Simulation summary

At the r²SCAN level, tetragonal Sc₂TiNbGe₂ (P4̄m2, tetragonal) shows a cell volume per atom of 18.7 Å^3/atom.